When Sn3Ge4SeTe6 in C2/m is calculated with PBEsol, the theoretical bandgap is 0.00 eV.